Calculated properties

DFT (PBEsol) gives Al₃Ru₄Nb in Cmmm, orthorhombic (-0.8% biaxial strain in the (100) plane) a mean atomic volume of 13.6 Å3/atom.
r2SCAN meta-GGA predicts that NbCaBa₂Se₆ in C2/m, monoclinic has a mean atomic volume of 29.2 Å3/atom.
MACE-MPA-0 (machine-learned potential) gives Pb₆STe₅ in C2/m, monoclinic a mean atomic volume of 34.0 Å3/atom.
PET-OMat-S (machine-learned potential) gives Ni₂TiSi₆ in P3̄m1, trigonal a mean atomic volume of 14.4 Å3/atom.